| Compound | Symmetry | Case | Theory | Result |
|---|---|---|---|---|
| Al2Ge2O7 | C2/c | Al 2p3/2 core level | HSE06 hybrid DFT | binding energy from the valence band top 71.10 eV |
| W3MoSe4S4 | P-6m2 | - | r²SCAN+rVV10 and r²SCAN | strongest infrared line 293 cm-1; strongest infrared line's intensity 94.7 km/mol; total infrared intensity 152 km/mol; highest polar longitudinal frequency 429 cm-1 |